Relaxed structures from a DFT study of a neutral B atom on Si's site in H-covered 3C-SiC(001)-2×1

They can include metastable forms and reference structures, such as a clean host or a free molecule. Learned potentials proposed many of the starting structures, and made any amorphous part.

A slab (BC112H32Si111, net moment 1 μB), relaxed in r2SCAN+rVV10 with the first 48 atoms held:
256
Lattice="12.311 0 0 0 12.311 0 0 0 30" pbc="T T F"
H 0.355 1.539 6
H 2.723 1.539 6
H 6.511 1.539 6
H 8.878 1.539 6
H 0.355 4.617 6
H 2.723 4.617 6
H 6.511 4.617 6
H 8.878 4.617 6
H 0.355 7.694 6
H 2.723 7.694 6
H 6.511 7.694 6
H 8.878 7.694 6
H 0.355 10.772 6
H 2.723 10.772 6
H 6.511 10.772 6
H 8.878 10.772 6
C 0.739 1.539 7.01
C 2.339 1.539 7.01
C 6.894 1.539 7.01
C 8.494 1.539 7.01
C 0.739 4.617 7.01
C 2.339 4.617 7.01
C 6.894 4.617 7.01
C 8.494 4.617 7.01
C 0.739 7.694 7.01
C 2.339 7.694 7.01
C 6.894 7.694 7.01
C 8.494 7.694 7.01
C 0.739 10.772 7.01
C 2.339 10.772 7.01
C 6.894 10.772 7.01
C 8.494 10.772 7.01
Si 0 0 7.913
Si 3.078 0 7.913
Si 6.156 0 7.913
Si 9.233 0 7.913
Si 0 3.078 7.913
Si 3.078 3.078 7.913
Si 6.156 3.078 7.913
Si 9.233 3.078 7.913
Si 0 6.156 7.913
Si 3.078 6.156 7.913
Si 6.156 6.156 7.913
Si 9.233 6.156 7.913
Si 0 9.233 7.913
Si 3.078 9.233 7.913
Si 6.156 9.233 7.913
Si 9.233 9.233 7.913
C 4.617 0 8.907
C 10.772 0 8.908
C 4.619 3.085 8.912
C 10.772 3.077 8.908
C 4.617 6.156 8.904
C 10.773 6.156 8.907
C 4.619 9.226 8.912
C 10.772 9.234 8.908
C 1.538 0 9.135
C 7.693 0 9.137
C 1.538 3.078 9.135
C 7.686 3.088 9.143
C 1.538 6.156 9.134
C 7.697 6.156 9.13
C 1.538 9.233 9.135
C 7.686 9.223 9.143
Si 4.62 1.547 10.095
Si 10.77 1.54 10.096
Si 4.647 4.639 10.129
Si 10.766 4.619 10.099
Si 4.647 7.672 10.129
Si 10.766 7.692 10.099
Si 4.62 10.764 10.095
Si 10.77 10.771 10.096
Si 1.54 1.54 10.151
Si 7.689 1.545 10.151
Si 1.545 4.619 10.153
Si 7.667 4.637 10.179
Si 1.545 7.692 10.153
Si 7.667 7.674 10.179
Si 1.54 10.771 10.151
Si 7.689 10.766 10.151
C 3.108 1.54 11.194
C 9.262 1.54 11.194
C 12.281 1.539 11.194
C 6.124 1.552 11.196
C 3.11 4.617 11.192
C 9.261 4.617 11.192
C 12.281 4.617 11.192
C 3.11 7.694 11.192
C 9.261 7.694 11.192
C 12.281 7.694 11.192
C 3.108 10.772 11.194
C 6.124 10.759 11.196
C 9.262 10.771 11.194
C 12.281 10.772 11.194
C 6.131 4.712 11.26
C 6.131 7.599 11.26
Si 3.101 0 12.285
Si 6.132 0 12.283
Si 9.252 0 12.285
Si 12.289 0 12.287
Si 3.105 3.083 12.286
Si 6.134 3.126 12.279
Si 9.249 3.084 12.285
Si 12.289 3.08 12.287
Si 3.149 6.156 12.291
B 6.124 6.155 12.288
Si 9.205 6.156 12.29
Si 12.288 6.156 12.287
Si 3.105 9.228 12.286
Si 6.134 9.185 12.279
Si 9.249 9.228 12.285
Si 12.289 9.231 12.287
C 1.539 0 13.348
C 7.693 0 13.347
C 1.54 3.078 13.346
C 7.693 3.079 13.346
C 1.552 6.155 13.341
C 4.717 6.156 13.309
C 7.597 6.156 13.28
C 1.54 9.233 13.346
C 7.693 9.232 13.346
C 4.617 0 13.382
C 10.771 0 13.382
C 4.619 3.079 13.381
C 10.771 3.078 13.381
C 10.757 6.156 13.375
C 4.619 9.232 13.381
C 10.771 9.233 13.381
Si 1.54 1.541 14.45
Si 7.691 1.545 14.445
Si 1.545 4.622 14.446
Si 4.639 4.646 14.425
Si 7.672 4.646 14.414
Si 1.545 7.689 14.446
Si 4.639 7.665 14.425
Si 7.672 7.665 14.414
Si 1.54 10.77 14.45
Si 7.691 10.766 14.445
Si 4.619 1.545 14.456
Si 10.77 1.541 14.461
Si 10.765 4.622 14.458
Si 10.765 7.689 14.458
Si 4.619 10.766 14.456
Si 10.77 10.77 14.461
C 3.082 1.54 15.536
C 6.153 1.539 15.538
C 9.233 1.54 15.536
C 12.309 1.539 15.537
C 3.092 4.624 15.522
C 6.153 4.617 15.536
C 9.224 4.623 15.524
C 12.309 4.618 15.533
C 3.092 7.687 15.522
C 6.153 7.694 15.536
C 9.224 7.688 15.524
C 12.309 7.693 15.533
C 3.082 10.771 15.536
C 6.153 10.771 15.538
C 9.233 10.771 15.536
C 12.309 10.772 15.537
Si 3.091 0 16.624
Si 6.144 0 16.625
Si 9.242 0 16.625
Si 12.3 0 16.626
Si 3.096 3.086 16.617
Si 6.144 3.084 16.621
Si 9.238 3.085 16.617
Si 12.3 3.081 16.624
Si 3.094 6.156 16.618
Si 6.145 6.156 16.62
Si 9.239 6.156 16.618
Si 12.3 6.156 16.624
Si 3.096 9.225 16.617
Si 6.145 9.227 16.621
Si 9.238 9.226 16.617
Si 12.3 9.23 16.624
C 1.54 0 17.684
C 4.617 0 17.738
C 7.694 0 17.686
C 10.771 0 17.737
C 1.542 3.081 17.68
C 4.618 3.079 17.737
C 7.693 3.079 17.685
C 10.769 3.081 17.733
C 1.541 6.156 17.682
C 4.617 6.156 17.738
C 7.694 6.156 17.687
C 10.77 6.156 17.735
C 1.542 9.23 17.68
C 4.618 9.232 17.737
C 7.693 9.232 17.685
C 10.769 9.23 17.733
Si 1.541 1.541 18.75
Si 1.541 10.77 18.75
Si 4.617 1.541 18.846
Si 7.694 1.541 18.753
Si 10.77 1.541 18.844
Si 1.541 4.618 18.751
Si 4.617 4.618 18.846
Si 7.694 4.618 18.754
Si 10.771 4.618 18.845
Si 1.541 7.693 18.751
Si 4.617 7.693 18.846
Si 7.694 7.693 18.753
Si 10.771 7.693 18.845
Si 4.617 10.77 18.846
Si 7.694 10.771 18.753
Si 10.77 10.77 18.844
C 0.02 1.541 19.883
C 3.058 1.54 19.887
C 6.175 1.539 19.888
C 9.214 1.539 19.888
C 0.02 4.617 19.886
C 3.058 4.617 19.889
C 6.175 4.617 19.89
C 9.214 4.617 19.89
C 0.02 7.694 19.886
C 3.058 7.694 19.889
C 6.175 7.694 19.89
C 9.214 7.694 19.889
C 0.02 10.77 19.883
C 3.058 10.771 19.887
C 6.175 10.772 19.889
C 9.214 10.772 19.888
Si 0.347 0 20.92
Si 2.729 0 20.923
Si 6.503 0 20.925
Si 8.886 0 20.925
Si 0.347 3.078 20.923
Si 2.729 3.078 20.925
Si 6.503 3.078 20.927
Si 8.885 3.078 20.926
Si 0.348 6.155 20.924
Si 2.729 6.155 20.926
Si 6.503 6.156 20.927
Si 8.885 6.156 20.927
Si 0.348 9.233 20.923
Si 2.729 9.233 20.925
Si 6.504 9.233 20.927
Si 8.885 9.233 20.926
H 3.438 0 22.228
H 5.792 0 22.229
H 9.597 0 22.229
H 11.944 0 22.222
H 3.44 3.077 22.23
H 5.791 3.076 22.23
H 9.597 3.076 22.23
H 11.945 3.077 22.226
H 3.44 6.156 22.23
H 5.792 6.156 22.231
H 9.597 6.156 22.231
H 11.945 6.155 22.227
H 3.44 9.234 22.229
H 5.792 9.235 22.231
H 9.597 9.235 22.23
H 11.945 9.234 22.226
